Calculated properties

Q: What does DFT (r2SCAN) give for an O atom (bonded to 1 In and 3 Zn at 1.92 to 2.13 Å) in low-density non-crystalline InGaZnO₄ (mass density 5.53 g/cm³) (defect-free, quenched sample 1) (remark: such values missed their lab check; a learned potential made the glass)?
A: The ¹⁷O NMR quadrupolar coupling parameter C_Q is -3.32 MHz and the η (EFG) is 0.72.